First-principles data

the transition state in the aqueous cleavage of the Mo-O bond of MoO2(OH)-OMoO2OH (a cluster model of MoO3) by OH⁻, 2 further explicit waters, etchant at 1 mol/L, hydrolysis; at this point: Mo-O breaks / ωB97M-V/SMD//B3LYP-D4 / Wiberg bond index (WBI) for the Mo-O bond to the departing group: 0.06 / q_IAO(central Mo): 1.93 e / intrinsic atomic orbital (IAO) charge of the departing oxygen: -0.80 e
amorphous InGaZnO4 surface with 6.9 OH groups per nm², band of the bend of OH bonded to two Zn (the lower in wavenumber of 2 such; one mode per cell) at the reacting site before the step O-H* + O-SiH2(NHtBu)* → (O)2SiH2* + tBuNH2 (earlier: SiH2(NHtBu)2 binds at O-H and loses NHtBu as tBuNH2), 1.2 nm² cell / PBEsol (remark: not checked against measurements; one small patch, and a learned potential made the glass; less sure, as it couples to atoms that were held) / out-of-plane IR intensity per cell: 2.9 km/mol
cubic In2O3, gallium–molybdenum defect pair (Ga_In–Mo_In), charge +2, spin 1/2, on the In site with 6 O at a mean 2.19 Å and the In site with 6 O at a mean 2.19 Å, about C1 symmetry, nucleus: In with 6 O at 2.14 to 2.34 Å, 3.39 Å from the atom with the most spin / DD-PBE0 on HSE06 geometries (remark: the isotropic part lacks core polarization) / isotropic hyperfine coupling constant a_iso for ¹¹⁵In: 60.9 MHz / ¹¹⁵In anisotropic HF coupling A_aniso (A∥ = A_iso + 2A_aniso): 1.00 MHz
step SiH(CH3)3* → Si(CH3)3* + H* on hfac-precovered Ru(0001) (1.3 hfac/nm²), 1.59 nm² cell, hfac: hexafluoroacetylacetonate / harmonic transition-state theory on r²SCAN+rVV10//rev-vdW-DF2 (remark: the same calculation in rev-vdW-DF2 missed its lab check on clean surfaces' barriers; an adsorbed state may be short-lived; it may split as it lands; no saddle was found on the path; may be too fast, as any rise to the separated fragments isn't counted) / log10 of the forward rate coefficient in s⁻¹ at 200 °C: 12.4 / log10 of the forward rate coefficient in s⁻¹ at 300 °C: 12.6 / log10 of the forward rate coefficient in s⁻¹ at 400 °C: 12.7